DFT results

formula, space group, system, functional, remark, result
CaCrF6, "R-3, No. 148", -, HSE06, -, calculated gap between the highest occupied and lowest unoccupied levels 3.153 eV; largest local spin magnetic moment μ_spin 1.929 μ_B
BaMgS2, -, "film, in (001) orientation,, about 9 Å thick (on the ordered crystal's own axes), with Ca for the outermost Ba", PBEsol, -, mean nearest-neighbour distance 2.569 Å; vertical height h between the lowest and highest atoms 6.489 Å; nearest-neighbour distance from a substitution site to the rest of the slab 2.988 Å
SnCdHg2S4, "I-4, No. 82", -, LDA, doubtful: the cell and its end members may not have kept one structure, enthalpy of mixing ΔH_mix from the I-42m end members SnHg3S4 and SnCd3S4 1.134 meV/atom
(10-10) Sc3PtGa2Al3 surface, "P-62m, No. 189", 11.5 Å film, HSE06, -, calculated band gap 0.0 eV
Heusler NbCo2Al, Fm-3m, "Pb substituting for Co, 1 in 16", PBEsol+DMFT, -, maximum long-time d-shell magnetic moment in the paramagnetic phase 0.653 μ_B; largest instantaneous d-electron local moment 1.722 μ_B
(10-10) HfAuAl surface, "P-62m, No. 189", 5.8 Å film, r²SCAN, -, mean nearest-neighbour distance 2.635 Å; slab thickness d between the centres of the outermost atoms 4.375 Å; minimum nearest-neighbour distance 2.576 Å
MgCd2Te3, "P3m1, No. 156", "Cl_{Te} defect (site 3 of 6), 1 in 18", r²SCAN, -, unit-cell edge length a 4.624 Å; c 22.51 Å; average distance from the impurity site to the 4 nearest atoms 2.818 Å; relative variation of the volume per atom -0.049 %
Ti2Ge, "I4/mcm, No. 140", -, PBEsol, -, formation energy from the elements -0.6 eV atom⁻¹
(11-20) Y2Cu6Al surface, "P-3m1, No. 164", 10.7 Å film, BLYP, -, calculated band gap 0.0 eV
(110) PdCu2Al surface, "F-43m, No. 216", 4.2 Å film, TM, -, vacuum work function 4.8 eV
(001) CaGaAl2 surface, "Pnma, No. 62", 11.3 Å film, TM, doubtful, density of electronic states g(E) within roughly 0.2 eV on either side of the Fermi level 0.431 states/eV per atom
(110) Mg3La4Ge surface, "P4/mmm, No. 123", 11.1 Å film, r²SCAN, -, γ_surf 0.8 J m-2
ordered Mg0.75Zn0.25Se, "I-42m, No. 121", -, HSE12s, -, calculated band gap 3.4 eV
ZnNbF6, "P312, No. 149", -, r²SCAN, -, unit-cell edge length a 4.958 Å; c 4.797 Å
Mo2SnS6, "P3m1, No. 156", -, HSE06, -, calculated widest gap in the density of states around EF 0.601 eV; calculated gap between the highest occupied and lowest unoccupied levels 0.601 eV
B2 PdAl, "Pm-3m, No. 221", "Sn_{Pd} defect, 1 in 16", PBEsol, -, density of electronic states g(E) within roughly 0.4 eV on either side of the Fermi level 0.290 states/eV per atom
(100) CsCuF3 surface, "I4/mcm, No. 140", 6.5 Å film, rev-vdW-DF2, -, calculated band gap 0.0 eV
(101) TaNb4Si3 surface, "I4/mcm, No. 140", 9.0 Å film, HSEsol, doubtful: it includes the strain energy of another functional's geometry, γ_surf 2.5 J m-2
PdPtGe, I-4m2, "(100) surface, 7.9 Å film", PBEsol, -, density of electronic states g(E) within roughly 0.2 eV on either side of the Fermi level 0.608 states/eV per atom
TiTaGe, P31m, "Nb substituting for Ti, 1 in 9", PBEsol, -, substitutional energy 0.8 eV
PbSi3, "P-4m2, No. 115", -, LAK, -, density of electronic states g(E) within roughly 0.4 eV on either side of the Fermi level 0.034 states/eV per atom
La2Cu2Ga, C2/m, "Au substituting for Cu, 1 in 14", r²SCAN, -, unit-cell edge length a 7.052 Å; cell length b 9.185 Å; c 4.350 Å; average distance from the impurity site to the 10 nearest atoms 3.023 Å; relative variation of the volume per atom 1.101 %
CaOCl, -, "neutral V_{Cl} defect in a sheet, 24-atom cell", r2SCAN+D3(BJ)-ATM, doubtful, VBM depth below vacuum 6.9 eV
Cu2C3S3, "P-1, No. 2", "Ir_{Cu} defect (site 1 of 3), 1 in 8", LDA, -, density of electronic states g(E) within roughly 0.4 eV on either side of the Fermi level 0.231 states/eV per atom
VPt3Se5Te3, "P3m1, No. 156", "S_{Te} defect (site 2 of 3), 1 in 9", HSE06+D3(BJ), -, total magnetic moment per cell 5.009 μ_B; largest local spin magnetic moment μ_spin 1.889 μ_B
ordered InSbSe0.25S0.75, "Cm, No. 8", -, r2SCAN+rVV10, doubtful: it includes the strain energy of another functional's geometry, enthalpy of mixing ΔH_mix from the Pm end members InSbSe and InSbS -0.712 meV/atom
Ca4Ni, "R-3m, No. 166", "Co_{Ni} defect, 1 in 7", BEEF-vdW, -, density of electronic states g(E) within roughly 0.4 eV on either side of the Fermi level 0.768 states/eV per atom
wolframite-type MgMoO4, P2/c, "Na substituting for Mo, 1 in 4", r2SCAN+rVV10, -, total magnetic moment per cell 3 μ_B; largest local spin magnetic moment μ_spin 0.822 μ_B
Mn4Co3, "R-3, No. 148", "Cr_{Mn} defect (next to 6 Co and 2 Mn), 1 in 16", r²SCAN, doubtful, density of electronic states g(E) within roughly 0.4 eV on either side of the Fermi level 0.755 states/eV per atom; spin polarization ratio near the Fermi energy 33.91 %; total magnetic moment per cell 61.88 μ_B; largest local spin magnetic moment μ_spin 3.466 μ_B
ScHfTe4, P2/m, -, r2SCAN+D3(BJ), -, unit-cell edge length a 6.617 Å; cell length b 3.975 Å; c 6.910 Å; volumetric mass density 6.705 g cm⁻³; mean nearest-neighbour distance 2.870 Å; lattice parameter β (conventional cell) 90.00 deg
Pd6AuZn2, "Fmmm, No. 69", -, MACE-MPA-0 (machine-learned potential), without LO-TO splitting, ω_max(Γ) 181 1/cm
ScHfZn2, Fm-3m, "(110) surface, 6.9 Å film", PBEsol, -, vacuum work function 4.2 eV